First-principles data

SrPdGa2Si (space group C2) by MS-PBEl → calculated E_gap 0.00 eV
ordered Hf₀.₅Zr₀.₅Ga (space group I4₁md), (110) surface plane, 5.4 Å film by DFT-r2SCAN → calculated E_gap 0.00 eV